Calculated properties

| Compound | Case | Theory | Remark | Log10 of the reaction probability per collision from the gas (300 °C, if the layer doesn't block it) |
|---|---|---|---|---|
| the reaction Ru(C2H5)Cp(CO)2* → RuCp(CO)2* + C2H5* on Ru(0001) precovered with 10.1 O per nm² | 1.59 nm² cell | harmonic transition-state theory on RPBE//rev-vdW-DF2 | any barrier to entering the layer is left out; may be too fast, as any rise to the separated fragments isn't counted | -21.4 |